DFT results

1. ZrSn2S3Se3 (space group P3m1): PET-OMAD-S+D3(BJ) (machine-learned potential) lowest optical phonon at the zone centre (negative if imaginary) 28.80 cm⁻¹
2. CdCuAgSc (space group F4̄3m): SevenNet-l3i5 (machine-learned potential) lowest optical phonon at the zone centre (negative if imaginary) 81.46 cm⁻¹
3. AlAgTe₂ (space group P4̄m2): PBEsol lowest optical phonon at the zone centre (negative if imaginary) 39.30 cm⁻¹
4. PdOsSb (space group F4̄3m): HSE06 lowest optical phonon at the zone centre (negative if imaginary) 176.3 cm⁻¹
5. PtV₂Si₂ (space group Immm): HISS lowest optical phonon at the zone centre (negative if imaginary) 118.6 cm⁻¹
6. InSbO3 (space group R3m), at 6 GPa: PBEsol lowest optical phonon at the zone centre (negative if imaginary) 121.0 cm⁻¹, mean electronic relative permittivity 4.710, long-wavelength refractive index (mean over directions) 2.170, birefringence (extraordinary less ordinary index) -0.101
7. MgPbBeSnTe4 (space group P2/m): r2SCAN lowest optical phonon at the zone centre (negative if imaginary) -169.7 cm⁻¹
8. Mn₂SrBa₂O₈ (space group R3̄m), (0001) in-plane biaxial strain of -1.5%: PBEsol lowest optical phonon at the zone centre (negative if imaginary) -61.50 cm⁻¹
9. Cd₅ZnTe₆ (space group R3): r2SCAN lowest optical phonon at the zone centre (negative if imaginary) 29.88 cm⁻¹
10. ordered SrScIn₀.₇₅Ga₀.₂₅ (space group I4mm), +2% axial strain in the [110] direction: HSE06 lowest optical phonon at the zone centre (negative if imaginary) 59.41 cm⁻¹
11. ordered CuGaSe₁.₅S₀.₅ (space group C2), at p = 4 GPa: LDA lowest optical phonon at the zone centre (negative if imaginary) 63.27 cm⁻¹
12. Al₃PdY₃Si₂ (space group P6̄2m): PBEsol lowest optical phonon at the zone centre (negative if imaginary) 121.7 cm⁻¹, resistivity from phonons at 300 K (in the basal plane) 43.42 μΩ cm, resistivity from phonons at 300 K (along c) 60.86 μΩ cm, electron-phonon coupling constant λ 0.503, electrons' mean free path at 300 K 5.983 nm